Q: What does r2SCAN give for Si3Ge (P-4m2) with Te on 12.5% of the Ge sites (1.5×10²¹ cm⁻³) (ordered alloy, periodic array of neutral dopants, at the undoped r2SCAN lattice, no spin-orbit coupling) (remark: the same calculation in HSE06 missed its lab check; the sampled k-points may miss some valleys)?
A: The optical effective mass (undoped host with as many electrons in jellium) is 0.449 m_e and the unscreened plasma energy (undoped host with as many electrons in jellium) is 3.04 eV.

Task: estimate the r2SCAN result for SiGe (space group F-43m) doped with 8.7×10²⁰ cm⁻³ Sb occupying 3.7% of the Ge sublattice (atomically ordered alloy, neutral dopants on a regular lattice, r2SCAN cell of the dopant-free crystal, SOC off) (remark: the same calculation in HSE06 missed its lab check).
Answer: optical effective mass (undoped host with as many electrons in rigid bands) 0.377 m_e and unscreened plasma energy (undoped host with as many electrons in rigid bands) 1.78 eV

Task: estimate the TASK on r²SCAN geometries result for B-doped Si3Ge (P-4m2, 1.56% of Ge sites substituted, 1.9×10²⁰ cm⁻³) (atomically ordered alloy, neutral dopants on a regular lattice, r2SCAN cell of the dopant-free crystal, SOC off) (remark: the same calculation in HSE06 missed its lab check).
Answer: optical effective mass (undoped host with as many holes in rigid bands) 0.286 m_e and unscreened plasma energy (undoped host with as many holes in rigid bands) 0.952 eV

Task: estimate the HSE06 on r²SCAN+rVV10 geometries result for the 2H polytype of MoTe2 (P63/mmc) with tantalum replacing 12.5% of the molybdenum (1.6×10²¹ dopant atoms per cm³) (layered bulk, neutral dopants in a periodic supercell, undoped r2SCAN+rVV10 lattice parameters, without SOC) (remark: this method missed its lab check).
Answer: optical effective mass (undoped host with as many holes in rigid bands) 1.29 m_e and unscreened plasma energy (undoped host with as many holes in rigid bands) 1.31 eV